Compound & Space group & Case & Functional & Remark & Result \\
\hline
CsKTe & P4$_2$/mmc, no. 131 & - & HSE06 hybrid DFT & - & calculated minimum direct band gap 2.580 eV \\
Cr$_2$PdNi$_3$P$_3$ & Amm2, no. 38 & - & TPSS & - & net magnetization 0.5 μB/atom \\
NbP$_2$ & C2/m, no. 12 & +1.2% [010] uniaxial strain & AM05 & - & average volume per atom 16 Å^3/atom \\
ordered Ba0.5Ca0.5O & P4/mmm, No. 123 & - & DFT (PBEsol) & - & average volume per atom 18 Å^3/atom \\
LaScZn$_2$ & P4/mmm, no. 123 & - & HSE06 hybrid DFT & - & lowest optical-branch frequency at the BZ center (negative for an imaginary mode) 91.32 1/cm \\
Si$_5$C$_3$Ge$_2$ & I$\bar{4}$m2, no. 119 & -1.6% isotropic strain within the (001) plane & PET-OMAD-S (machine-learned potential) & - & E$_{strained}$ − E$_{unstrained}$ 2.882 meV atom⁻¹; mean in-plane stress σ$_∥$ (positive = tensile) -2.021 GPa \\
Sc$_5$Co$_4$Ni & P4/mmm, no. 123 & - & HSE06 hybrid DFT & - & density of states within about 0.2 eV of the Fermi energy 0.336 states/eV per atom; spin polarization near E$_F$ 14.58 %; largest atomic spin magnetic moment 1.495 μB \\
InAl$_2$N$_3$ & I$\bar{4}$m2, no. 119 & pressurized to 10 GPa & PET-OMat-S (machine-learned potential) & - & mean phonon thermal conductivity κ$_{ph}$ at a temperature of 300 K 104.3 W m-1 K-1; κ$_{lat}$ ⊥ c at room temperature 128.4 W m-1 K-1; isotopically pure lattice thermal conductivity κ$_{pure}$ at room temperature, averaged over x, y and z 105.1 W m-1 K-1 \\
Sr$_2$Au$_3$Ge & R$\bar{3}$m, no. 166 & +1.5% isotropic strain within the (0001) plane & r2SCAN meta-GGA & - & perpendicular strain ε$_⊥$ along the (0001) normal -1.311 % \\
Cd$_2$SnSiP$_4$ & I$\bar{4}$2m, no. 121 & keeping the Cd$_2$SnSiAs$_4$ lattice & DFT (PBEsol) & without LO-TO splitting & maximum zone-center phonon frequency (no LO-TO splitting) 396 1/cm \\
TaMoW$_2$ & Fm$\bar{3}$m, no. 225 & - & rSCAN & - & formation energy per atom -0.1 eV per atom \\
PdNiGe & P4/nmm, no. 129 & +1.5% isotropic strain within the (110) plane & HSE06 hybrid DFT & - & lowest optical-branch frequency at the BZ center (negative for an imaginary mode) 98.40 1/cm \\
InSCl & P3m1, no. 156 & - & HSE06+D3 & - & calculated minimum direct band gap 3.132 eV \\
Sc$_2$Ru$_2$Al & Immm, no. 71 & +0.8% isotropic strain within the (001) plane & r2SCAN meta-GGA & - & lattice parameter a 4.079 angstrom; lattice parameter b 5.620 angstrom; lattice parameter c 7.723 angstrom; mass density 5.984 g cm⁻³; avg. NN distance r$_{NN}$ 2.616 angstrom; smallest first-neighbour distance of aluminum 2.561 angstrom \\
FeC$_2$ & Pnnm, no. 58 & keeping the FeN$_2$ lattice & r2SCAN meta-GGA & doubtful: it relaxed to a cell whose proportions differ from the given one's by over 8% & net magnetization 0.6 μB/atom \\
Ca$_2$CdSeO$_6$ & R3, no. 146 & keeping the Ca$_2$CdTeO$_6$ lattice & r2SCAN+D3(BJ) & - & one-third of the trace of the high-frequency dielectric tensor 4.220; isotropically averaged refractive index n(λ → ∞) 2.054 \\